tetragonal ordered MgTe0.25Se0.5S0.25 [P-4m2, no. 115] by HSE06 hybrid DFT → computed VBM–CBM gap 2.86 eV
trigonal Mg7Au2Ga [P3m1, no. 156] by r2SCAN meta-GGA → density of states at the Fermi level 0.35 per eV per atom
hexagonal YPd6Si4 [P-6m2, no. 187] by r2SCAN meta-GGA → real permittivity ε′ at 633 nm 0.11, imaginary part of the relative permittivity at 633 nm 14
monoclinic MnFe(PO4)2 [P2_1/m, no. 11] by r2SCAN+U → compression modulus 61 GPa
rhombohedral Sc8CP3Se3 [R-3m, no. 166] by r2SCAN meta-GGA → average volume per atom 20.0 Å³ per atom
monoclinic PdAu3F9 [Cc, no. 9] by r2SCAN meta-GGA → Pd 4d contribution to N(EF) in states per eV per Pd atom 0.16, Au 5d contribution to N(EF) in states per eV per Au atom 0.14, F 2p contribution to N(EF) in states per eV per F atom 0.030
tetragonal CaFeRhC2 [I-4m2, no. 119] by r2SCAN meta-GGA → bare conduction-electron plasma energy Ep 2.62 eV, lowest plasmon energy 12.24 eV, solar absorptance αs (opaque) 54 %, T_lum (film thickness 10 nm) 31 %, absorptive part ε2 of the interband dielectric function averaged from 800 to 2500 nm 24
monoclinic Ag3InBr8 [C2/m, no. 12] by r2SCAN+rVV10 → mean energy of the filled bromine 4p states measured from the Fermi level -2.52 eV